First-principles data

Crystal; Case; Method; Result
aqueous [Ni(C4H5NO4)(H2O)3]; "octahedral, triplet, ligand bound by 1 amine N and 2 carboxyl O; ligand, in any protonation state: iminodiacetate"; B3LYP-D4/C-PCM with no outer waters; "d(Ni–O_carboxyl) 2.044 Å; Ni–N(amine) distance 2.091 Å; shortest Ni–O(water) distance 2.119 Å; maximum Ni–O(water) bond length 2.128 Å"
[Ni(C3H5O3)(H2O)4]⁺(aq); "octahedral, triplet, ligand bound by 1 alcohol OH and 1 carboxyl O, protonated at coordinated alcohol O; ligand, in any protonation state: L-lactate"; B3LYP-D4/C-PCM with no outer waters; "d(Ni–O_carboxyl) 2.016 Å; bond length from Ni to the ligand's alcohol OH 2.069 Å; shortest Ni–O(water) distance 2.085 Å; maximum Ni–O(water) bond length 2.108 Å"
neutral complex [Ni(C4H4O6)(H2O)5] in water; "octahedral, triplet, ligand bound by 1 carboxyl O, protonated at alcohol O ×2; ligand, in any protonation state: L-tartrate"; B3LYP-D4/C-PCM with no outer waters; "d(Ni–O_carboxyl) 2.052 Å; shortest Ni–O(water) distance 2.088 Å; maximum Ni–O(water) bond length 2.106 Å"
aqueous [Ni(C2O4)(H2O)4]; "octahedral, triplet, ligand bound by 2 carboxyl O; ligand, in any protonation state: oxalate"; B3LYP-D4/C-PCM with no outer waters; "d(Ni–O_carboxyl) 2.032 Å; shortest Ni–O(water) distance 2.102 Å; maximum Ni–O(water) bond length 2.115 Å"